Within HSE06, a neutral Ir-on-Mo antisite (next to 4 Ir and 10 Mo) in Mo12Ir2PtAl (space group Pmm2) (32-atom cell, from the pure elements) (remark: doubtful: it includes the strain energy of another functional's geometry) is found to have a formation energy of -0.64 eV.
Within PBEsol, V_{Sb}⁰ in hexagonal LiBaSb (space group P6_3/mmc, #194) (pure-element reservoirs, 24-atom supercell) (remark: doubtful) is found to have a formation energy of 3.64 eV.